Q: What does r2SCAN on r2SCAN+rVV10 geometries give for a C atom (bonded to 3 H and N; one of 8 alike) of intact adsorbed Ti(NMe2)4 on bare Ru(0001) (coverage 0.99 per nm²)?
A: The Bader charge on C in the ground state is 0.29 e, the net Bader charge of the core-ionized carbon atom, core-hole charge included is -0.81 e, the extra electrons in the adsorbate's Bader volumes with the core hole relative to the ground state (overestimate of charge transfer) is 0.60 and the spread of the C 1s initial-state shifts across like atoms (highest minus lowest) is 0.52 eV.